First-principles data

According to r²SCAN+rVV10 (on a learned potential's structures, which DFT didn't relax again where its forces were small, with any size correction from that potential's own relaxations), trigonal PrClF$_{2}$ [P$\bar{3}$m1] has a migration barrier for F by vacancies along the easiest path of 0.09 eV.